Calculated properties

| formula | symmetry | system | theory | result |
|---|---|---|---|---|
| Na3LaO3 | Pm-3m | - | HSE06 | calculated E_gap 2.33 eV |
| TaAg2In | F-43m | - | PET-OMAD-S (machine-learned potential) | VRH shear modulus G 18.16 GPa; VRH-averaged elastic modulus E 52.02 GPa; stiffness matrix element C11 128.2 GPa; stiffness matrix element C12 126.9 GPa; stiffness matrix element C44 57.50 GPa; ν_VRH 0.432 |
| ZnSiN2 | R3m | at 6 GPa | PET-OMat-S (machine-learned potential) | atomic volume 10.4 Å³ per atom |
| GaB4P5 | R3m | - | TM | electronic DOS in a window of about ±0.2 eV centered on the Fermi energy 0.108 states/eV per atom |